K1 P1 Pd1 S4 (I4/mcm); r2SCAN+rVV10 shifted to the HSE06 gap; calculated onset above band gap 0.71 eV; onset of direct absorption at 10 per μm 3.35 eV; direct absorption at 589 nm 0.00 per μm; efficiency of an ideal solar cell 0.5 μm thick by direct absorption 2.6 %
Ni7 O12 Y1 (Im-3); r2SCAN+U; volume 9.3 Å³/atom
C6 Cs2 Fe1 N6 Rb1 (P21/c); r2SCAN; volume 22.6 Å³/atom
Mg1 Ni4 Sn2 Y1 (R-3m); r2SCAN; interband ε2 (3 eV) 8.5; interband ε2 (5 eV) 8.3
Fe1 Fr1 I3 (C2/c); HSE06; calculated least direct gap 3.48 eV; calculated band gap with spin-orbit coupling 3.14 eV
Pd6 Pt1 V2 (C2/m); r2SCAN; states at Fermi level with spin-orbit coupling 0.88 per eV per atom
Na4 Sb2 Sr1 (R-3m); r2SCAN+SOC; valence spin splitting 0.00 meV; valence spin splitting coefficient α 0.00 eV Å; conduction spin splitting 0.00 meV; conduction spin splitting coefficient α 0.00 eV Å
Co6RhIr (P-6m2); r2SCAN; log moment slope with log volume 0.58; hydrostatic bulk modulus 238 GPa
Rb2HAsO4·6H2O (Cc); r2SCAN; formation energy -1.25 eV/atom
Br1 Cl2 K1 (P21/c); r2SCAN+rVV10; formation energy -1.26 eV/atom
C9H6N6 (P-1); r2SCAN+rVV10; bulk modulus 13 GPa
Ge3 Ru1 Sr1 (P63/mmc); r2SCAN; resistivity times mean free path along worst axis 85.4 ×10⁻¹⁶ Ω m²